Calculated properties

## AuPd₄Fe [Pmmm], parallel spins
DFT-PBEsol results
calculated E_gap: 0.00 eV

## Ru₂Ca₂O₇ [Fd3̄m]
DFT (LDA) results
calculated E_gap: 0.00 eV

## Al₅InAs₃P₃ [P3m1]
WC results
calculated E_gap: 0.60 eV

## W₂Ni₂Si₃Ge [P4mm]
WC results
calculated E_gap: 0.00 eV